| Crystal | Space group | System | Functional | Remark | Energy of formation [eV per atom] |
|---|---|---|---|---|---|
| MgHg4Te5 | I-4m2 | - | PBEsol | - | -0.27 |
| Pb$_3$HfTi$_2$O$_9$ | Pmm2 | - | r2SCAN | - | -2.67 |
| Zn2TiSiO6 | R3 | - | PBEsol | - | -2.34 |
| PbSi$_2$C$_2$Sn | P3m1 | - | rev-vdW-DF2 | - | 0.06 |
| ZrNiGe$_2$ | Pmc2$_1$ | - | PET-OMat-S (machine-learned potential) | - | -0.34 |
| ordered InGa$_{0.5}$Al$_{0.5}$O$_3$ | Cm | - | PBEsol | - | -1.99 |
| Pb$_3$Sn$_2$TiO$_9$ | Pm | - | MACE-MPA-0+D3(BJ) (machine-learned potential) | - | -1.92 |
| Mg$_2$Hg$_4$S$_3$Te$_3$ | P3m1 | - | PET-OMat-S (machine-learned potential) | - | -0.45 |
| Fe$_3$NiP$_4$ | Pm | - | PBEsol | - | -0.70 |
| Ga$_2$AlSb$_3$ | P3m1 | P3m1 order with 17% unlike pairs | PET-OMAD-S (machine-learned potential) | - | -0.12 |
| W2MoReS8 | Pmm2 | - | PET-OMat-S (machine-learned potential) | doubtful: it includes the strain energy of another functional's geometry | -0.72 |
| ordered PtPdGe$_{0.5}$Si$_{1.5}$ | Pm | - | PBEsol | doubtful: it includes the strain energy of another functional's geometry | -0.61 |